Relaxed structures from a DFT study of the aqueous oxidation of the Si-H bond of SiH(GeH3)(OH)-H (a cluster model of SiGe) by peracetic acid; 3 further explicit waters

They can include metastable forms and fragments. Learned potentials proposed many of the starting structures.

The reactants' complex (2 C, 1 Ge, 16 H, 7 O and 1 Si atoms, singlet), relaxed in B3LYP-D4 in a continuum of water:
27
pbc="F F F"
O -1.512 0.777 -1.286
Si -0.205 1.796 -1.417
Ge 1.701 0.654 -2.304
H 0.092 2.344 -0.069
O -0.98 -0.561 2.679
O 0.067 0.407 2.57
C 1.13 -0.04 1.867
C 2.237 0.969 1.877
O 1.166 -1.125 1.321
O -1.248 -1.726 -2.061
O -0.79 -2.858 0.371
O -2.761 0.512 1.109
H -1.413 -0.165 -1.621
H -0.565 2.939 -2.298
H 1.432 0.189 -3.752
H 2.067 -0.586 -1.467
H 2.92 1.6 -2.328
H -1.689 -0.162 2.068
H 3.061 0.561 2.483
H 2.601 1.097 0.847
H 1.915 1.931 2.293
H -0.447 -1.846 -2.594
H -1.06 -2.185 -1.2
H -0.206 -2.218 0.836
H -1.614 -2.859 0.883
H -2.356 0.607 0.209
H -3.539 -0.053 0.984

The products' complex (2 C, 1 Ge, 16 H, 7 O and 1 Si atoms, singlet), relaxed in B3LYP-D4 in a continuum of water:
27
pbc="F F F"
O -2.236 0.191 -0.162
Si -1.567 -0.54 -1.491
Ge -0.742 -2.7 -0.865
H 0.519 0.34 -1.755
O -0.372 0.372 -2.175
O 2.03 -0.078 -0.904
C 2.068 -0.118 0.325
C 2.766 -1.19 1.103
O 1.487 0.801 1.08
O 0.619 2.895 -0.148
O -1.004 -0.17 2.184
O -2.086 2.941 0.004
H -1.807 0.027 0.726
H -2.64 -0.58 -2.507
H 0.082 -2.628 0.435
H -1.909 -3.683 -0.624
H 0.158 -3.301 -1.966
H -2.258 1.976 -0.105
H 2.102 -1.569 1.894
H 3.649 -0.751 1.595
H 3.079 -2.006 0.442
H 0.855 2.87 -1.089
H 1.117 1.587 0.533
H -0.921 -1.117 2.379
H -0.095 0.119 1.973
H -2.52 3.364 -0.752
H -0.374 2.95 -0.131

An intermediate (2 C, 1 Ge, 16 H, 7 O and 1 Si atoms, singlet), relaxed in B3LYP-D4 in a continuum of water:
27
pbc="F F F"
O 1.667 -1.343 1.698
Si 0.203 -0.306 1.523
Ge 1.478 1.751 1.687
H -0.48 -0.798 2.753
O -1.182 0.923 1.162
O -2.436 0.221 0.932
C -2.837 0.224 -0.341
C -4.148 -0.489 -0.505
O -2.222 0.751 -1.255
O 0.34 1.364 -1.955
O 3.127 -1.26 -0.455
O 1.604 -0.792 -2.339
H 2.193 -1.18 2.496
H -0.126 -1.023 0.263
H 0.735 2.992 2.241
H 2.044 2.193 0.31
H 2.726 1.555 2.588
H 2.26 -1.013 -1.504
H -4.882 0.225 -0.909
H -4.515 -0.905 0.441
H -4.015 -1.294 -1.244
H -0.55 1.189 -1.564
H 0.82 1.89 -1.294
H 2.601 -1.331 0.412
H 3.568 -2.115 -0.579
H 0.955 -1.514 -2.41
H 1.071 0.089 -2.156

An intermediate (2 C, 1 Ge, 16 H, 7 O and 1 Si atoms, singlet), relaxed in B3LYP-D4 in a continuum of water:
27
pbc="F F F"
O 1.63 -1.384 2
Si -0.002 -0.067 1.407
Ge 1.609 1.702 1.346
H -0.562 -0.475 2.712
O -1.3 1.032 0.867
O -2.557 0.312 0.81
C -2.995 0.113 -0.448
C -4.327 -0.576 -0.446
O -2.384 0.463 -1.439
O 0.134 1.505 -2.023
O 3.173 -1.774 -0.11
O 2.214 -0.272 -2.165
H 2.176 -1.11 2.754
H -0.1 -1.068 0.327
H 2.153 1.951 2.77
H 1.022 3.028 0.817
H 2.803 1.315 0.451
H 2.791 -1.244 -0.858
H -5.072 0.123 -0.858
H -4.631 -0.887 0.56
H -4.268 -1.447 -1.115
H -0.72 1.171 -1.67
H 0.341 2.282 -1.483
H 2.262 -1.554 1.237
H 3.14 -2.696 -0.408
H 2.025 -0.79 -2.962
H 1.445 0.345 -2.071
